DFT results

We ran r2SCAN+D3 on rhombohedral cesium tribromogermanate and found that its mean atomic volume is 35 Å^3/atom.
We ran HSE06 on ZrSiO4 (zirconium(IV) silicate) (No. 141) and found that its calculated direct band gap is 6.76 eV.